DFT results

Crystal & Space group & System & Theory & Remark & Result \\
\hline
CoNi$_{2}$Sn$_{4}$ & R$\bar{3}$m & - & PBEsol & - & C$_{33}$ 170.6 GPa; C$_{44}$ 75.83 GPa; Poisson's ratio (Voigt–Reuss–Hill average) 0.300 \\
Pt$_{2}$SnBi (11$\bar{2}$0) & P$\bar{6}$m2 & t$_{film}$ = 4.2 Å & r²SCAN & doubtful & density of electronic states g(E) within roughly 0.2 eV on either side of the Fermi level 0.281 states/eV per atom \\
ordered PtS$_{0.8}$Se$_{0.6}$Te$_{0.6}$ & P1 & - & HSE12s & - & density of electronic states g(E) within roughly 0.4 eV on either side of the Fermi level 0.155 states/eV per atom \\
NbAuAl (11$\bar{2}$0) & P$\bar{6}$m2 & t$_{film}$ = 8.7 Å & HSE06 & - & calculated band gap E$_{g}$ 0.00 eV \\
V$_{2}$Rh$_{9}$Al & P4/mmm & neutral vanadium vacancy, 48-site supercell & HSE06 & - & density of electronic states g(E) within roughly 0.4 eV on either side of the Fermi level 0.571 states/eV per atom \\
SrAu$_{2}$SiSe$_{4}$ (100) & I222 & t$_{film}$ = 16.4 Å & r²SCAN & - & EA 3.80 eV \\
EuFCl & P4/nmm & - & HSE06 & - & magnetic moment per atom 2.33 μ_B/atom \\
ordered Zr$_{0.5}$Ti$_{0.5}$Se$_{2}$ & P2/m & Bi substituting for Zr, 1-in-4 replacement & r2SCAN+D3(BJ) & - & density of electronic states g(E) within roughly 0.4 eV on either side of the Fermi level 0.274 states/eV per atom \\